Computed values

zinc-blende GeSi, interstitial Co (Coᵢ), an ordered alloy, charge 0, spin 3/2, about Td symmetry, nucleus: Co with 4 Si at 2.44 to 2.45 Å and 6 Ge at 2.80 to 2.81 Å, part of the defect and with the most spin
functional: r2SCAN on HSE06 geometries
remark: transition-metal guests' couplings missed their lab check; the orbital term is left out, and may be large; in a test radical the isotropic part was over 25% off the all-electron value
isotropic ⁵⁹Co hyperfine coupling a: 314 MHz
axial ⁵⁹Co hyperfine coupling b (A∥ = a + 2b): 0.00 MHz

anatase TiO2 (I41/amd), Co on Ti's site, charge -1, spin 2, about Cs symmetry, nucleus: Co with 6 O at 1.88 to 2.09 Å, part of the defect and with the most spin
functional: PBEsol on HSE06 geometries
remark: transition-metal guests' couplings missed their lab check; the orbital term is left out, and may be large
isotropic ⁵⁹Co hyperfine coupling a: -123 MHz
axial ⁵⁹Co hyperfine coupling b (A∥ = a + 2b): 40.6 MHz